Calculated properties

compound	symmetry	functional	remark	mixing energy relative to PbSiGe2 and PbSiC2 in the P-4m2 structure [meV atom⁻¹]
PbSiGeC	I212121	DFT (r2SCAN)	doubtful: it includes the strain energy of another functional's geometry	124.3